r²SCAN+D4 run on Y5Si3 [P63/mcm] finished: average volume per atom = 25 Å3/atom
rVV10 run on zinc-blende AlAs [F-43m] finished: lattice parameter a = 5.754 Å; vs experiment: a = 5.66 Å (cubic, single crystal, 300 K)
LC-ωPBE run on α-Mo3Bi2O12, based on the r2SCAN crystal structure finished: calculated direct gap Eg^dir = 8.71 eV; vs experiment: band gap = 2.88 eV
DFT-PBE run on Co2VGa [Fm-3m] finished: local spin moment on Co = 0.94 Bohr magnetons, local spin moment on V = 0.19 Bohr magnetons